First-principles data

P42/mnm SnO2(110) on P42/mbc PdSe(110) / r²SCAN+rVV10 with HSE06 band edges / valence offset (film less substrate) -1.96 eV / conduction offset (film less substrate) -0.01 eV
P63/mmc MoS2(0001) on Pnma CuSbS2(001) / r²SCAN+rVV10 with HSE06 band edges / valence offset (film less substrate) -0.31 eV / conduction offset (film less substrate) -0.50 eV
F-43m CdTe(111)B on Fm-3m HfO2(111) / r²SCAN+rVV10 with HSE06 band edges / valence offset (film less substrate) 2.42 eV / conduction offset (film less substrate) -1.72 eV
CaCN2(01-12) [R-3m] grown on KDyS2(10-11) [R-3m] / r²SCAN+rVV10 with HSE06 band edges (remark: 4f levels left out) / valence offset (film less substrate) -0.20 eV / conduction offset (film less substrate) 1.49 eV
CrCl3(0001) [R-3] grown on MgO(100) [Fm-3m] / r²SCAN+rVV10 with HSE06 band edges / valence offset (film less substrate) -2.02 eV / conduction offset (film less substrate) -4.80 eV
Sr4As2O(001) [I4/mmm] grown on AlF3(01-12) [R-3c] / r²SCAN+rVV10 with HSE06 band edges / valence offset (film less substrate) 8.97 eV / conduction offset (film less substrate) -0.03 eV
InGaP2(001) [P-4m2] [zincblende (100)] grown on HfSe3(001) [P21/m] / r²SCAN+rVV10 with HSE06 band edges / valence offset (film less substrate) 0.64 eV / conduction offset (film less substrate) 1.59 eV
Cs2GeF6(111) [Fm-3m] grown on Si2N2O(110) [Cmc21] / r²SCAN+rVV10 with HSE06 band edges / valence offset (film less substrate) -4.23 eV / conduction offset (film less substrate) -2.09 eV